DFT results

compound	method	remark	segregation energy of the defect from the RuAl lattice interior (negative = trapped at the boundary) [eV]
diffusion of the substitutional S–Ru-vacancy pair along the Σ3 (111)[1-10] STGB of CsCl-type RuAl	r2SCAN meta-GGA	not checked against measurements; the defect's lowest form includes an antisite, and might come apart	-1.45